First-principles data

Task: estimate the r2SCAN-D4//ωB97X-D3(BJ) result for gaseous PtF5I (remark: the singlet is spin-contaminated, so the true gap may be twice this; strong spin-orbit coupling is left out).
Answer: E(singlet) − E(triplet) 5.8 kJ mol⁻¹

Task: estimate the PW6B95-D3(BJ)//ωB97X-D3(BJ) result for gaseous Rh((CH3)3CNH)Cl2 (remark: a ground state's spin is unsure).
Answer: E(singlet) − E(triplet) -5.2 kJ mol⁻¹

Task: estimate the PW6B95-D3(BJ)//ωB97X-D3(BJ) result for gaseous IrH(OH)Cl3 (remark: strong spin-orbit coupling is left out).
Answer: E(singlet) − E(triplet) 24.5 kJ mol⁻¹

Task: estimate the ωB97M-V//ωB97X-D3(BJ) result for gaseous RhO(C2H4)2(acac) (acac: acetylacetonate) (remark: the singlet is spin-contaminated, so the true gap may be twice this).
Answer: E(singlet) − E(triplet) 35.7 kJ mol⁻¹

Task: estimate the PBE0-D3(BJ)//ωB97X-D3(BJ) result for gaseous Ni(CH3)2 (remark: a ground state's spin is unsure).
Answer: E(singlet) − E(triplet) 6.0 kJ mol⁻¹

Task: estimate the ωB97M-V//ωB97X-D3(BJ) result for gaseous MoHCpCl2 (remark: the singlet is spin-contaminated, so the true gap may be twice this).
Answer: E(singlet) − E(triplet) 13.9 kJ mol⁻¹

Task: estimate the PBE0-D3(BJ)//ωB97X-D3(BJ) result for gaseous Ni(Me-amd)(SiH3) (Me-amd: N,N'-dimethylacetamidinate) (remark: the singlet is spin-contaminated, so the true gap may be twice this).
Answer: E(singlet) − E(triplet) 28.1 kJ mol⁻¹

Task: estimate the PBE0-D3(BJ)//ωB97X-D3(BJ) result for gaseous RhO(hfac)(CO)2 (hfac: hexafluoroacetylacetonate) (remark: a species has a lower, rearranged form).
Answer: E(singlet) − E(triplet) 17.0 kJ mol⁻¹

Task: estimate the PBE0-D3(BJ)//ωB97X-D3(BJ) result for gaseous Mo(NH2)2Cl2.
Answer: E(singlet) − E(triplet) 22.6 kJ mol⁻¹

Q: What does r2SCAN-D4//ωB97X-D3(BJ) give for gaseous Ni(EtCp)(SiH3) (remark: the singlet is spin-contaminated, so the true gap may be twice this)?
A: The E(singlet) − E(triplet) is 23.1 kJ mol⁻¹.